We ran GGA-PBE on a (1 1 0) slab of Ti$_2$HfN$_3$ in I4/mmm (8.7 Å film) and found that its density of states within about 0.2 eV of the Fermi level is 0.488 states/eV per atom.
We ran optB88-vdW on a (10$\bar{1}$0) slab of Zr$_2$HfN$_3$ in P$\bar{3}$m1 (8.3 Å film) and found that its density of states within about 0.2 eV of the Fermi level is 0.506 states/eV per atom.
We ran PBE+D3(BJ) on a sheet of ZrSeTe in P3m1 (1 layer) and found that its density of states within about 0.2 eV of the Fermi level is 0.268 states/eV per atom.
We ran GGA-PBE on a (001) film of AgTi$_2$ (about 12 Å thick, with Hf for the outermost Ti) and found that its density of states within about 0.2 eV of the Fermi level is 1.057 states/eV per atom.
We ran r2SCAN meta-GGA on a sheet of 1T-NbSe$_2$ (3 layers) and found that its density of states within about 0.2 eV of the Fermi level is 0.536 states/eV per atom.
When a (1 0 0) slab of Mo$_2$W$_3$Nb$_2$ in C2/m (14.8 Å film) is calculated with r2SCAN meta-GGA, the density of states within about 0.2 eV of the Fermi level is 0.632 states/eV per atom.
When the (001) surface of rock-salt LuBi in Fm-3m (12.3 Å film) is calculated with vdW-DF-cx, the density of states within about 0.2 eV of the Fermi level is 0.147 states/eV per atom.
We ran GGA-PBE on a sheet of α-TiCl3 in R-3 (1 layer) and found that its density of states within about 0.2 eV of the Fermi level is 0.688 states/eV per atom, its spin polarisation near the Fermi level is 100 % and its largest spin moment on one atom is 0.922 μB.
We ran GGA-PBEsol on a (11$\bar{2}$0) slab of NiPtTe$_2$ in R3m (5.8 Å film) and found that its density of states within about 0.2 eV of the Fermi level is 0.669 states/eV per atom.
When a (11$\bar{2}$0) slab of ordered Ta$_{0.5}$Nb$_{0.5}$N in P$\bar{6}$m2 (8.9 Å film) is calculated with GGA-PBE, the density of states within about 0.2 eV of the Fermi level is 0.361 states/eV per atom.
When CdLa$_2$Si in Amm2 is calculated with GGA-PBE, the density of states within about 0.2 eV of the Fermi level is 1.076 states/eV per atom and the mean Fermi velocity is 2.017 10⁵ m/s.
When bcc Fe in Im$\bar{3}$m is calculated with WC, the density of states within about 0.2 eV of the Fermi level is 0.969 states/eV per atom, the mean Fermi velocity is 4.030 10⁵ m/s, the spin polarisation near the Fermi level is 46.40 % and the largest spin moment on one atom is 2.188 μB. When it is measured, the ordered moment is 2.2 μB (bcc, for Fe, 0 K, neutron diffraction).
We ran PW91 on a (11$\bar{2}$0) slab of CuCo in P$\bar{6}$m2 (3.7 Å film) and found that its density of states within about 0.2 eV of the Fermi level is 1.115 states/eV per atom and its largest spin moment on one atom is 1.988 μB.
When a (0 1 0) slab of Nb$_4$CN in P2$_1$/m (4.7 Å film) is calculated with r2SCAN meta-GGA, the density of states within about 0.2 eV of the Fermi level is 0.651 states/eV per atom.
When a (10$\bar{1}$0) slab of anti-NiAs-type NbN (7.5 Å film) is calculated with r2SCAN meta-GGA, the density of states within about 0.2 eV of the Fermi level is 0.457 states/eV per atom.
We ran GGA-PBE on a (0001) slab of hcp Pb (5.8 Å film) and found that its density of states within about 0.2 eV of the Fermi level is 0.501 states/eV per atom.